compound & space group & case & theory & remark & ¹⁴N Fermi contact hyperfine constant [MHz] & ¹⁴N anisotropic hyperfine constant b (A∥ = a + 2b) [MHz] \\
\hline
β-trisilicon tetranitride & P6$_{3}$/m & Sb on the N site, charge +1, spin 1/2, on the N site with 3 Si at a mean 1.74 Å, about Cs symmetry, nucleus: N with 3 Si at 1.75 to 1.76 Å, 2.69 Å from the atom with the most spin, mean of 2 alike & r2SCAN on HSE06 geometries & this charge is never the stable one; in a test radical the isotropic part was over 25% off the all-electron value & 27.4 & 6.65 \\